DFT results

| Crystal | Space group | Functional | Remark | Enthalpy of mixing ΔH$_{mix}$ from the R3m end members In$_3$GaTeSe$_3$ and Al$_3$GaTeSe$_3$ [meV atom⁻¹] |
|---|---|---|---|---|
| Al$_2$InGaTeSe$_3$ | #6 | r²SCAN+D3(BJ) | doubtful: it includes the strain energy of another functional's geometry | -13.62 |